| crystal | space group | case | functional | remark | surface energy [J/m²] |
|---|---|---|---|---|---|
| Ir3Ge | I4/mcm | (101) face | DFT (r2SCAN) | - | 2.11 |
| CaCu5-type Ni5Th | - | (11-20) face | DFT (r2SCAN) | - | 2.17 |
| Ti3Nb2Ge3 | P63/mcm | (0001) surface | DFT (r2SCAN) | - | 1.89 |
| La3CuSnSe7 | P63 | (10-11) surface | DFT (r2SCAN) | - | 0.58 |
| La2SrSe4 | I-42d | (100) face, another cut | DFT (r2SCAN) | - | 0.67 |
| Li2Te | P63/mmc | (10-11) face | DFT (r2SCAN) | perhaps lowered by a distortion | 0.38 |
| Pt2MgSi2 | P4/nmm | (101) face | DFT (r2SCAN) | - | 0.97 |
| IrFe3 | P-6m2 | (10-12) face | DFT (r2SCAN) | - | 2.06 |
| CuPd3Ca2 | R-3m | (10-11) face | DFT (r2SCAN) | - | 1.16 |
| GaCd2CuTe4 | I-4 | (103) face | DFT (r2SCAN) | - | 0.40 |
| TcTa | Pm-3m | (110) face | DFT (r2SCAN) | - | 3.23 |
| GaAuFe2Te4 | I-42m | (111) face | r2SCAN+rVV10 | - | 0.43 |